Simulation summary

[r2SCAN+rVV10 shifted to the HSE06 gap] Rb2ThSnTe4 (space group P2/m): calculated absorption onset energy minus bandgap = 0.74 eV, photon energy hν at the 10 per micron onset of direct absorption = 2.34 eV, coefficient of direct absorption for 589 nm light = 0.94 per μm, η_max of an ideal 0.5 μm thick solar cell (direct transitions only) = 13.7 %
[r2SCAN] Mg2Pd4Zn3 (space group C2/m): imaginary dielectric function ε_2 (interband only) at 3 eV = 6.2, imaginary dielectric function ε_2 (interband only) at 5 eV = 5.8
[r2SCAN+rVV10] SiAsS3 (space group C2/m): 3p-projected electron count per Si site in the occupied bands = 2.2, 4s-projected electron count per As site in the occupied bands = 1.9, band center ε_4s − E_VBM of occupied As states = -9.95 eV, 4p-projected electron count per As site in the occupied bands = 2.7, 3p-projected electron count per S site in the occupied bands = 4.5, band center ε_3p − E_VBM of occupied S states = -3.27 eV
[r2SCAN+rVV10] Ba2Bi3 (space group Pnna): enthalpy of formation = -0.94 eV/atom
[r2SCAN] Y2RhSb (space group Amm2): imaginary dielectric function ε_2 (interband only) at 0.5 eV = 34, imaginary dielectric function ε_2 (interband only) at 0.75 eV = 41, imaginary dielectric function ε_2 (interband only) at 1 eV = 34, imaginary dielectric function ε_2 (interband only) at 1.25 eV = 19, imaginary dielectric function ε_2 (interband only) at 1.5 eV = 18, imaginary dielectric function ε_2 (interband only) at 2 eV = 16
[r2SCAN] EuIr4B4 (space group P42/n): mean atoms-in-molecules (AIM) basin volume for Eu = 17.3 Å^3, mean atoms-in-molecules (AIM) basin volume for Ir = 17.5 Å^3, mean atoms-in-molecules (AIM) basin volume for B = 7.2 Å^3
[r2SCAN] EuZn2Sn2 (space group P4/nmm): mean atoms-in-molecules (AIM) basin volume for Eu = 22.5 Å^3, mean atoms-in-molecules (AIM) basin volume for Zn = 18.7 Å^3, mean atoms-in-molecules (AIM) basin volume for Sn = 29.3 Å^3
[r2SCAN+rVV10 shifted to the HSE06 gap] Rb3Sb2Br9 (space group P-3m1): ordinary refractive index at 589 nm = 2.45, real part of the refractive index for E ∥ c at 589 nm = 2.48
[r2SCAN+rVV10] C17H13F4NO (space group P-1): convex hull distance ΔE_hull = 253 meV atom⁻¹, E_coh per atom = 5.13 eV/atom, volumetric mass density = 1.62 g/cm^3
[r2SCAN] MoGe2 (space group P6222): interband transition threshold = 0.39 eV, total solar absorptance of an opaque surface = 44 %, daylight transmission at 10 nm thickness = 13 %, width of the hyperbolic frequency range = 0.00 eV, mean ε2 over 800–2500 nm (interband only, no Drude term) = 21
[r2SCAN+rVV10] HfS2 (space group R-3m): EFG tensor eigenvalue V_zz for Hf = -1.32 ×10²¹ V/m², quadrupole asymmetry parameter for hafnium = 0.00, absolute value of eQV_zz/h at the hafnium nucleus = 107 MHz, max. NQR freq. (Hf) = 23.0 MHz
[r2SCAN] Li4Gd3Si4 (space group Immm): enthalpy of formation = -0.58 eV/atom
[r2SCAN] AgBiMo4O14 (space group I4): calculated direct band gap = 2.83 eV, calculated E_g^SOC = 2.49 eV
[r2SCAN] Ba2CuPuO6 (space group I4/m): enthalpy of formation = -2.58 eV/atom
[r2SCAN] TmNi2Al3 (space group P6/mmm): average volume per atom = 15.3 Å³/atom
[HSE06] Sr2CoPtO6 (space group P21/c): largest absolute integrated magnetization in any Co atomic sphere = 3.02 μB, largest absolute integrated magnetization in any Pt atomic sphere = 0.44 μB, largest absolute integrated magnetization in any O atomic sphere = 0.21 μB